First-principles data

r2SCAN meta-GGA run on Hf4PdGa (I422) finished: enthalpy of formation = -0.44 eV per atom
HSE06 hybrid DFT run on Ba(H2PO2)2 (Ccce) finished: calculated E_g^dir = 6.78 eV, calculated band gap in the presence of spin-orbit coupling = 6.58 eV
r2SCAN+U run on Li4Fe2Cr3Ti3O16 (P1) finished: average Bader volume of Li = 2.9 Å3, average Bader volume of Fe = 8.1 Å3, average Bader volume of Cr = 7.4 Å3, average Bader volume of Ti = 6.7 Å3, average Bader volume of O = 13.1 Å3
r2SCAN meta-GGA run on Sr3Ir4Zn2 (C2/m) finished: modulus of the Ir atomic spin moment with SO coupling = 0.22 Bohr magnetons, total spin moment (SOC included) = 0.84 μB per formula unit
r2SCAN meta-GGA run on SrRhIrGa2 (I-4m2) finished: spectral width of the hyperbolic regime = 0.00 eV, average interband ε₂ between 800 and 2500 nm = 34
r2SCAN meta-GGA run on VNiRuPt (Pmmm), 99Ru Mössbauer effect finished: isomeric shift of ruthenium referred to Ru metal = -0.10 mm/s, electric quadrupole interaction parameter eQV_zz for ruthenium = -0.42 mm/s, principal EFG component V_zz at the Ru site = -5.37 ×10²¹ V/m², electric field gradient asymmetry η at the ruthenium nucleus = 0.79
r2SCAN meta-GGA run on SrCoAl4 (Pmma) finished: elastic stiffness C44 = 68.2 GPa, elastic stiffness C55 = 37.3 GPa, elastic stiffness C66 = 80.6 GPa
r2SCAN meta-GGA run on NiCu5 (Cmmm) (remark: metallic, and in good metals electrons carry most of the heat) finished: B/G = 2.78, speed of sound (longitudinal) = 5.27 km s⁻¹, shear sound velocity = 2.60 km s⁻¹, average sound velocity = 2.92 km s⁻¹, Θ_D = 388 K, minimum lattice thermal conductivity κ_min = 1.2 W/mK
r2SCAN+rVV10 run on K4La3PuS8 (R-3m) finished: magnetization M = 0.31 Bohr magnetons per atom
r2SCAN + spin-orbit coupling run on kalsilite (KAlSiO4) (P63) finished: energy separation of the spin-split valence bands = 12 meV, spin splitting of the conduction band = 0.00 meV
r2SCAN+rVV10 run on CdSnBi2 (Fm-3m) finished: Cd 4d PDOS at E_F (states/eV/Cd atom) = 0.007, Sn 5s PDOS at E_F (states/eV/Sn atom) = 0.068, Sn 5p PDOS at E_F (states/eV/Sn atom) = 0.32, Bi 6s PDOS at E_F (states/eV/Bi atom) = 0.020, Bi 6p PDOS at E_F (states/eV/Bi atom) = 0.59
r2SCAN meta-GGA run on MgVRhIr (P4mm) finished: average Bader volume of Mg = 5.1 Å3, average Bader volume of V = 8.9 Å3, average Bader volume of Rh = 20.9 Å3, average Bader volume of Ir = 22.3 Å3
r2SCAN meta-GGA run on NiPt2Ag (P4/mmm) finished: volume per atom = 14.7 A^3/atom
HSE06 hybrid DFT run on CaNb2O4 (Pbcm) finished: calculated E_g^dir = 2.35 eV, calculated band gap in the presence of spin-orbit coupling = 2.09 eV
r2SCAN meta-GGA run on SrZn3Ga2 (C2/m) finished: lightness in the CIE L*a*b* color space = 82, CIELAB a* = 0.00, CIELAB yellow-blue coordinate b* = -2, C*_ab = 2
r2SCAN+U run on ZnFeSiO4·H2O (Cc) finished: enthalpy of formation = -1.90 eV per atom